First-principles data

| Formula | Symmetry | System | Method | Remark | ¹⁰⁵Pd axial hyperfine constant b (with A∥ = a + 2b) [MHz] |
|---|---|---|---|---|---|
| monoclinic HfO2 | P21/c | Pd on Hf's site, charge -1, spin 1/2, about C1 symmetry, nucleus: Pd with 6 O at 1.97 to 2.24 Å, part of the defect and with the most spin | PBEsol on HSE06 geometries | transition-metal guests' couplings missed their lab check; the orbital term is left out, and may be large | -34.8 |